Simulation summary

hydroxylated wurtzite ZnO(0001) (5.6 bridging OH/nm²), surface O atom (bonded to H and Zn; accepting an H bond from O; 0.2 Å above the adsorbate-free surface's top heavy atom) beside the adsorbed product of the step O-H* + ZrCl4 → O-ZrCl3* + HCl, coverage = 0.92/nm2 / r2SCAN+rVV10 (remark: the slab has an unscreened polarization field; the product may have lower forms) / bond length d(O-H) 0.96 angstrom / bond length d(O-Zn) 1.95 angstrom / H···A contact length of the accepted hydrogen bond (D = O) 1.61 angstrom